## molybdenum mononitride in Pnma, Ru_N, chemical potentials bounded by the elemental phases or spontaneous vacancy formation, competing compounds not considered
PBEsol on r²SCAN geometries results
remark: not checked against measurements; the perfect host can distort, which makes this less sure
E_sol(Ru), Mo-rich, μ_Ru = E_bulk(Ru): 5.96 eV
E_sol(Ru), N-rich, μ_Ru = E_bulk(Ru): 7.03 eV

## tantalum monocarbide in Fm-3m, Zn_C, chemical potentials bounded by the elemental phases or spontaneous vacancy formation, competing compounds not considered
PBEsol on r²SCAN geometries results
remark: not checked against measurements
E_sol(Zn), Ta-rich, μ_Zn = E_bulk(Zn): 3.58 eV
E_sol(Zn), C-rich, μ_Zn = E_bulk(Zn): 4.01 eV

## molybdenum disilicide in I4/mmm, Li_Mo
PBEsol on r²SCAN geometries results
remark: not checked against measurements; may not be converged with the cell's size
defect formation energy of dissolved Li, chemical potentials fixed by bulk Li and bulk Mo: 2.72 eV

## cobalt disilicide in Fm-3m, Pt_Si, chemical potentials bounded by the elemental phases or spontaneous vacancy formation, competing compounds not considered
r²SCAN results
remark: not checked against measurements
E_sol(Pt), Co-rich, μ_Pt = E_bulk(Pt): 0.36 eV
E_sol(Pt), Si-rich, μ_Pt = E_bulk(Pt): 0.97 eV

## Na interstitial in a-GeO2, +1 charge state, Fermi level at the middle of the gap, averaged over supercells using the most stable site in each
DD-PBE0 on r²SCAN geometries results
remark: not checked against measurements; a learned potential made the glass
dissolution energy with respect to a free Na atom: -4.71 eV

## densified amorphous SiO2, one Ne atom, at one cell's lowest site, centred 2.8 Å from the nearest atom of the undisturbed glass, closest contact Ne to O 2.83 Å
r²SCAN on r²SCAN+rVV10 geometries results
remark: not checked against measurements; the glass is a bond-switching model
solution energy E_sol (gas-phase reference, negative = bound): -0.03 eV

## nickel monoaluminide in Pm-3m, Li_Ni, chemical potentials bounded by the elemental phases or spontaneous vacancy formation, competing compounds not considered
optB86b-vdW on r²SCAN geometries results
remark: not checked against measurements
E_sol(Li), Ni-rich, μ_Li = E_bulk(Li): 0.93 eV
E_sol(Li), Al-rich, μ_Li = E_bulk(Li): -0.14 eV

## amorphous SiN:H containing 20 at.% hydrogen (modeled as Si44N62H26), one CO2 molecule, most stable site in a single supercell, center 1.74 Å from the nearest unperturbed host atom, shortest guest–host distance d(O–H) = 1.97 Å
PBE0-D3(BJ) on r²SCAN+rVV10 geometries results
remark: not checked against measurements; the glass is a bond-switching model; for the intact gas, which may also react with the glass
solution energy E_sol (gas-phase reference, negative = bound): 0.34 eV